Computed values

ordered InSe₀.₅S₀.₅ (space group P6₃mc, no. 186) (at 2 GPa) was studied in PBE+D3(BJ), where its volume equals 26.3 Å³ per atom. Li₄ZnGeO₄ (space group C2/m, no. 12) was studied in MACE-MPA-0 (machine-learned potential), where its B_0 equals 69 GPa. Within PET-OMat-S (machine-learned potential), CoCu2Ti (space group P4mm) is found to have a lowest optical phonon frequency at Γ (imaginary shown as negative) of 151.9 1/cm. Within GLLB-SC, a sheet of ordered Sn₀.₅Ge₀.₅Bi₂Se₄ is found to have an electron effective mass of 0.14 m_e. ZrTaNb4N6 (space group P3m1) (at 20 GPa) was studied in rSCAN, where its calculated energy band gap equals 0.00 eV. Within PBE, ScAl4BN6 (space group P3m1) (on the lattice of YAl4BN6) is found to have a directionally averaged hole effective mass (harmonic mean) of 0.822 m_e. Within rev-vdW-DF2, Mo3ReS5Se3 (space group P3m1) is found to have a volume of 18.7 Å³ per atom. Within PET-MAD-S 1.6 (machine-learned potential), ordered Mg₀.₂₅Cd₀.₅Hg₀.₂₅S (space group Amm2, no. 38) is found to have a lowest optical phonon frequency at Γ (imaginary shown as negative) of 25.33 1/cm. B4P2AsSb (space group Pmm2) (+2% uniaxial strain along [001]) was studied in r2SCAN, where its E(ε) − E(0) equals 4.452 meV per atom and its uniaxial stress (tension positive) equals 5.367 GPa. Within LDA, ordered Ge₀.₇₅Sn₀.₂₅ (space group P-4m2, no. 115) (-2.4% uniaxial strain along [110]) is found to have a D(E) averaged from about 0.2 eV below to about 0.2 eV above E_F of 0.035 states/eV per atom, an E(ε) − E(0) of 3.578 meV per atom and a uniaxial stress (tension positive) of -1.911 GPa. Within PBEsol, H₂InFeO₄ (space group Pm, no. 6) is found to have a magnetization M of 0.00 μ_B/atom. Within PBEsol, VTaO₄ (space group I-4m2, no. 119) (no spin) is found to have a D(E) averaged from about 0.4 eV below to about 0.4 eV above E_F of 0.495 states/eV per atom and a ΔE with respect to the FM-initialized state of 340.7 meV per V atom. Within MACE-MPA-0+D3(BJ) (machine-learned potential), ordered BeHg₀.₅Zn₁.₅S₃ (space group P3m1, no. 156) is found to have a volume of 18.6 Å³ per atom. Within r2SCAN, TaC (space group P6₃/mmc, no. 194) is found to have a lowest optical phonon frequency at Γ (imaginary shown as negative) of 175.1 1/cm. In the lab, SiO2 (amorphous) shows an electron mass of 0.5 m_e (film, tunnelling effective mass, thermally grown thin oxide, Fowler-Nordheim tunnelling). α-quartz SiO₂ (space group P3₁21, no. 152) (+1.5% biaxial strain in the (0001) plane) was studied in r2SCAN, where its electron effective mass equals 0.50 m_e. Within PBEsol, ordered CdS₀.₆Se₀.₄ (space group Cm, no. 8) is found to have an average nearest-neighbor distance at the 4-coordinate Cd site of 2.567 Å.